First-principles data

- monoclinic zirconium(IV) oxide, substitutional Pt impurity at the Zr site (Pt<sub>Zr</sub>), μ<sub>tot</sub>(q = +2) = 2 μB, μ<sub>tot</sub>(q = +1) = 1 μB: DD-r2SCAN (remark: the same atoms are lower as another defect; the host itself traps this carrier about as well) transition level above valence band (+2/+1) 0.60 eV, transition level below conduction band (+2/+1) 5.41 eV
- cubic yttrium sesquioxide in #206, substitutional vanadium impurity at the Y site, at the Y site with 6 O neighbors (average distance 2.28 Å), spin moment 1 μB in the +1 charge state and 2 μB in the 0 charge state: DD-r2SCAN transition level above valence band (+1/0) 2.94 eV, transition level below conduction band (+1/0) 3.88 eV
- 4H-carborundum in #186, substitutional Al impurity at the Si site paired with a vacant C site (Al<sub>Si</sub>–Va<sub>C</sub>), at the h site of C and the k site of Si, spin moment 1 μB in charge state 0 and 0 μB in charge state -1: HISS (remark: the spin is unsure; this method missed its lab check) transition level above valence band (0/-1) 2.84 eV, transition level below conduction band (0/-1) 0.84 eV
- cristobalite-like germanium(IV) selenide in #122, substitutional Co impurity at the Ge site (Co<sub>Ge</sub>): HSE06 hybrid DFT (remark: less sure for a partly filled d or f shell; the host's gap may be too narrow; this method missed its lab check) transition level above valence band (0/-1) 0.51 eV, transition level below conduction band (0/-1) 1.93 eV, transition level above valence band (-1/-2) 1.09 eV, transition level below conduction band (-1/-2) 1.36 eV
- monoclinic HfO2 in P21/c, Ta on Hf's site next to interstitial N, in its lowest form at each charge: r2SCAN meta-GGA (remark: the pair may not be bound; not checked against measurements) transition level above valence band (+2/0) 1.41 eV, pressure coefficient of the transition level's height above the valence band (+2/0) 21 meV/GPa, pressure coefficient of the transition level's depth below the conduction band (+2/0) -16 meV/GPa
- beta-gallium sesquioxide, substitutional Hf impurity at the Ga site paired with a substitutional N impurity at the O site (Hf<sub>Ga</sub>–N<sub>O</sub>), lowest-energy configuration for each charge state: HSE06 hybrid DFT (remark: the pair may not be bound; not checked against measurements) transition level above valence band (+2/+1) 1.36 eV, pressure coefficient of the transition level's height above the valence band (+2/+1) -5 meV/GPa, pressure coefficient of the transition level's depth below the conduction band (+2/+1) 51 meV/GPa
- cubic ordered ZnSe<sub>0.25</sub>S<sub>0.75</sub> in #215, substitutional Au impurity at the Zn site (Au<sub>Zn</sub>), atomically ordered alloy: DD-RSH-CAM (remark: spin-orbit coupling matters here, and is left out; less sure for a partly filled d or f shell; this method missed its lab check) transition level above valence band (+1/0) 0.55 eV, transition level below conduction band (+1/0) 3.15 eV, transition level above valence band (0/-1) 1.32 eV, transition level below conduction band (0/-1) 2.38 eV
- rhombohedral barium metatitanate, substitutional Mo impurity at the Ba site (Mo<sub>Ba</sub>): HSE06 hybrid DFT (remark: less sure for a partly filled d or f shell; a charge may not be stable; the host's gap is unsure) transition level above valence band (+3/+2) 2.49 eV, transition level below conduction band (+3/+2) 1.67 eV
- C in Fd-3m, O on C's site, net spin 0 μB at charge 0 and 1 μB at charge -1: r2SCAN meta-GGA (remark: the spin is unsure; may be a broken-symmetry spin state; this method missed its lab check) transition level above valence band (0/-1) 3.56 eV, transition level below conduction band (0/-1) 0.80 eV; vs experiment: C60 (Fm-3m): defect level below the conduction band 0.3 eV (film, for O, acceptor-like recombination centre)
- tetragonal ordered In<sub>0.5</sub>Al<sub>0.5</sub>P in #115, substitutional Re impurity at the In site (Re<sub>In</sub>): r2SCAN with HSE06 band edges (remark: spin-orbit coupling matters here, and is left out; less sure for a partly filled d or f shell) transition level above valence band (+1/0) 0.84 eV, transition level below conduction band (+1/0) 1.43 eV, transition level above valence band (0/-1) 1.93 eV, transition level below conduction band (0/-1) 0.33 eV
- monoclinic ordered Sc$_{0.125}$Al$_{0.875}$N in Cm, No. 8, Al-site Bi, ordered-alloy cell, site 2a, N coordination number 4, mean interatomic distance to these N atoms 1.91 Å: DD-RSH-CAM (remark: spin-orbit coupling matters here, and is left out; a charge may not be stable) transition level above valence band (0/-1) 4.80 eV, transition level below conduction band (0/-1) 1.21 eV, transition level above valence band (-1/-2) 4.98 eV, transition level below conduction band (-1/-2) 1.03 eV, transition level above valence band (-2/-4) 5.96 eV, transition level below conduction band (-2/-4) 0.05 eV
- cubic ordered Mg<sub>0.125</sub>Zn<sub>0.875</sub>Se in #216, substitutional Sn impurity at the Se site (Sn<sub>Se</sub>), ordered alloy, 16e site, 4 Zn neighbours at a mean 2.47 Å: r2SCAN with HSE06 band edges + a polaron self-interaction correction (remark: may be too deep; a charge may not be stable; the host's gap may be too narrow) transition level above valence band (-1/-2) 2.39 eV, transition level below conduction band (-1/-2) 0.11 eV